Computed values

gas-phase silylation ScCp2Cl + SiH4 → Sc(SiH3)Cp2 + HCl by transition-state theory with Eckart tunneling on ωB97M-V//ωB97X-D3(BJ) (remark: not checked against measurements) → log10 of the per-collision reaction probability at 100 °C in the high-pressure limit -27.6, log10 of the per-collision reaction probability at 200 °C in the high-pressure limit -22.1, log10 of the per-collision reaction probability at 300 °C in the high-pressure limit -18.8, log10 of the per-collision reaction probability at 400 °C in the high-pressure limit -16.5
vapor-phase BCl₃ addition to MoO₂F₂ producing MoO(BCl₂O)ClF₂ by transition-state theory with Eckart tunneling on ωB97M-V//ωB97X-D3(BJ) (remark: not checked against measurements; a lower saddle may exist; may be far slower at low pressure) → log10 of the per-collision reaction probability at 100 °C in the high-pressure limit -7.1, log10 of the per-collision reaction probability at 200 °C in the high-pressure limit -6.7, log10 of the per-collision reaction probability at 300 °C in the high-pressure limit -6.4, log10 of the per-collision reaction probability at 400 °C in the high-pressure limit -6.2
ligand redistribution Nb(CH₃O)₅(g) + SiH₂Cl₂(g) → Nb(CH₃O)₄Cl(g) + SiH₂ClOCH₃(g) by transition-state theory with Eckart tunneling on ωB97M-V//ωB97X-D3(BJ) (remark: not checked against measurements; a lower saddle may exist; overstated, as the saddle lies below the reactants) → log10 of the per-collision reaction probability at 100 °C in the high-pressure limit -4.6, log10 of the per-collision reaction probability at 200 °C in the high-pressure limit -5.1, log10 of the per-collision reaction probability at 300 °C in the high-pressure limit -5.4, log10 of the per-collision reaction probability at 400 °C in the high-pressure limit -5.6
ligand redistribution WF₆(g) + SiH₂I₂(g) → WF₅I(g) + SiH₂FI(g) by transition-state theory with Eckart tunneling on ωB97M-V//ωB97X-D3(BJ) (remark: not checked against measurements) → log10 of the per-collision reaction probability at 100 °C in the high-pressure limit -23.2, log10 of the per-collision reaction probability at 200 °C in the high-pressure limit -19.5, log10 of the per-collision reaction probability at 300 °C in the high-pressure limit -17.0, log10 of the per-collision reaction probability at 400 °C in the high-pressure limit -15.3
clean (100)-oriented TiN surface, reaction Mo(PhEt)2 → C16H19Mo* + H* (by C-H scission, on the surface's metal atoms; Mo(PhEt)2 = bis(ethylbenzene)molybdenum) at a full inhibitor layer of aniline (bound by aniline → C6H6N* + ½ H2; 4.5 per nm²), less one molecule per cell,, 1.78 nm² supercell, gas pressure 10 Pa by transition-state theory on r2SCAN+rVV10 (remark: not checked against measurements; a structure isn't fully relaxed; other bonds change too; with estimated vibrations) → log10 of the reactive sticking probability at 250 °C -14.0
the gas-phase oxidative addition Pt(CH2CHCH2)2 + NH3 → PtH(CH2CHCH2)2(NH2) by transition-state theory with Eckart tunneling on ωB97M-V//ωB97X-D3(BJ) (remark: this method missed its lab check on rates; may be far slower at low pressure) → log10 of the per-collision reaction probability at 100 °C in the high-pressure limit -29.0, log10 of the per-collision reaction probability at 200 °C in the high-pressure limit -23.6, log10 of the per-collision reaction probability at 300 °C in the high-pressure limit -20.1, log10 of the per-collision reaction probability at 400 °C in the high-pressure limit -17.6
gas-phase reaction Hf(CH3O)3Cp + HOSiH2OSiH2OH → Hf(OSiH2OSiH2OH)(CH3O)2Cp + CH3OH, second reactant: a molecular model of a pair of neighbouring silanols; surface modeled: silica by transition-state theory with Eckart tunneling on ωB97M-V//ωB97X-D3(BJ) (remark: not checked against measurements; a proton relay through the neighboring OH wasn't searched, and can be far lower; overstated, as the saddle lies below the reactants) → log10 of the per-collision reaction probability at 100 °C in the high-pressure limit -1.2, log10 of the per-collision reaction probability at 200 °C in the high-pressure limit -2.8, log10 of the per-collision reaction probability at 300 °C in the high-pressure limit -3.8, log10 of the per-collision reaction probability at 400 °C in the high-pressure limit -4.5
homogeneous gas reaction Al(CH₃)₃ + OH → Al(CH₂)(CH₃)₂ + H₂O (abstraction route) by transition-state theory with Eckart tunneling on ωB97M-V//ωB97X-D3(BJ) (remark: in ωB97M-V at 300 °C it's limited by collisions, so only an upper bound; overstated, as the saddle lies below the reactants; the pair may be trapped as a complex) → log10 of the per-collision reaction probability at 100 °C in the high-pressure limit 0.0, log10 of the per-collision reaction probability at 200 °C in the high-pressure limit 0.0, log10 of the per-collision reaction probability at 300 °C in the high-pressure limit 0.0, log10 of the per-collision reaction probability at 400 °C in the high-pressure limit 0.0
vapor-phase conversion of Rh(CH₂CHCH₂)(CO) into Rh(CH₂CHCH₂)(SiH₃)₂(CO) via Si₂H₆ oxidative addition by transition-state theory with Eckart tunneling on ωB97M-V//ωB97X-D3(BJ) (remark: this method missed its lab check on rates; in ωB97M-V at 300 °C it's limited by collisions, so only an upper bound; overstated, as the saddle lies below the reactants; may be far slower at low pressure) → log10 of the per-collision reaction probability at 100 °C in the high-pressure limit 0.0, log10 of the per-collision reaction probability at 200 °C in the high-pressure limit 0.0, log10 of the per-collision reaction probability at 300 °C in the high-pressure limit 0.0, log10 of the per-collision reaction probability at 400 °C in the high-pressure limit 0.0
the gas-phase silylation Ta(CH3)3Cl2 + SiH4 → Ta(SiH3)(CH3)2Cl2 + CH4 by transition-state theory with Eckart tunneling on ωB97M-V//ωB97X-D3(BJ) (remark: not checked against measurements) → log10 of the per-collision reaction probability at 100 °C in the high-pressure limit -22.0, log10 of the per-collision reaction probability at 200 °C in the high-pressure limit -18.3, log10 of the per-collision reaction probability at 300 °C in the high-pressure limit -15.8, log10 of the per-collision reaction probability at 400 °C in the high-pressure limit -14.1
bare W(110), reaction [C4H10O3P]H* + MoCl5 → [C4H10O3P]MoCl4* + HCl at a full inhibitor layer of butylphosphonic acid (bound by BuPO3H2 → PC4H10O3* + ½ H2; 5.4 per nm²), 1.48 nm² cell, gas at 10 Pa by transition-state theory on r2SCAN+rVV10 (remark: not checked against measurements; each molecule is taken to wait as the bound ion; from a constrained structure, not a true saddle; with estimated vibrations) → log10 of the reactive sticking probability at 400 °C -8.9
gas-phase ligand exchange NbH3Cp2 + SiH3N(CH3)2 → NbH2(N(CH3)2)Cp2 + SiH4 by transition-state theory with Eckart tunneling on ωB97M-V//ωB97X-D3(BJ) (remark: not checked against measurements) → log10 of the per-collision reaction probability at 100 °C in the high-pressure limit -29.0, log10 of the per-collision reaction probability at 200 °C in the high-pressure limit -24.5, log10 of the per-collision reaction probability at 300 °C in the high-pressure limit -21.4, log10 of the per-collision reaction probability at 400 °C in the high-pressure limit -19.3